DFT results

We ran r2SCAN+rVV10 on a top Al atom (originally bonded to 6 F) carrying 2 dmae (the surface has 2 F fewer; dmae = 2-dimethylaminoethoxide) on six-coordinate site of α-AlF3(01-12) (1.92 nm^2 surface supercell) (remark: crowded by its periodic images) and found that its Bader charge of the Al atom is 2.64 e, its total Bader charge of the ligands is -1.58 e, its outward displacement of the Al atom is -0.07 Å, its length of the Al atom's shortest bond to the surface is 1.85 Å and its number of the Al atom's remaining bonds to the surface is 4. When a top Al atom (originally bonded to 3 O) carrying 2 OCH3 (the surface has 2 H on its O atoms) on bare amorphous Al2O3 (1.11 nm² cell) is calculated with r2SCAN+rVV10 (remark: one patch of a glass that a learned potential made), the Bader charge of the Al atom is 2.60 e, the total Bader charge of the ligands is -1.74 e, the outward displacement of the Al atom is -1.07 Å, the length of the Al atom's shortest bond to the surface is 1.82 Å and the number of the Al atom's remaining bonds to the surface is 4.